{"compound": "yttrium and germanium co-doped monoclinic ZrO2 (P21/c) on 6.25% and 3.12% of cation sites respectively, with 1.56% of O sites vacant for charge compensation", "system": "stress-free, one quasi-random Zr29Y2GeO63 cell", "method": "DFT (LDA)", "mean static permittivity (at fixed strain)": 19.0, "lowest principal static permittivity (at fixed strain)": 15.9, "middle principal static permittivity (at fixed strain)": 19.7, "highest principal static permittivity (at fixed strain)": 21.3}
{"compound": "BN", "space_group": "F-43m", "system": "Sb incorporated on the B sublattice (SbB)", "method": "G₀W₀@r2SCAN + r2SCAN relaxation energies", "remark": "the host's gap may be too narrow; not converged with the cell's size; not checked against measurements", "transition level above valence band (+1/0) [eV]": 5.11}
{"compound": "non-crystalline In–Ga–Zn oxide with [In]:[Ga]:[Zn] = 1:1:4", "system": "O atom (neighbours Ga at 1.89 Å (which has 4 O), Zn at 1.91 Å (4 O), In at 2.13 Å (5 O); 2.3 Å from the defect) at an O vacancy (charge +2; the missing O was bonded to 1 In, 1 Ga and 1 Zn; nearest metals In at 2.3 Å, Zn at 2.5 Å, Ga at 2.7 Å, In at 3.4 Å and In at 3.5 Å)", "method": "LAK with a full core hole on r2SCAN geometries", "remark": "such values missed their lab check; a learned potential made the glass", "shift of the onset of the O K-edge absorption (relative to the same atom without the defect) [eV]": -0.19, "shift of the centroid of the O K-edge absorption (relative to the same atom without the defect) [eV]": 0.04}
{"compound": "bond-breaking step that turns adsorbed Hf(NH3)Br4 into adsorbed Hf(NH3)Br3 plus bromine adatom on Hf/N-terminated HfN(100)", "method": "harmonic transition-state theory on r2SCAN+rVV10//rev-vdW-DF2", "remark": "the same calculation in rev-vdW-DF2 missed its lab check on barriers; the program warned about an electronic state", "log10 of the forward rate constant in s⁻¹ (200 °C)": 4.9, "log10 of the forward rate constant in s⁻¹ (300 °C)": 6.3, "log10 of the forward rate constant in s⁻¹ (400 °C)": 7.3, "log10 of the backward rate constant in s⁻¹ (300 °C, per site at unit coverages)": 10.1}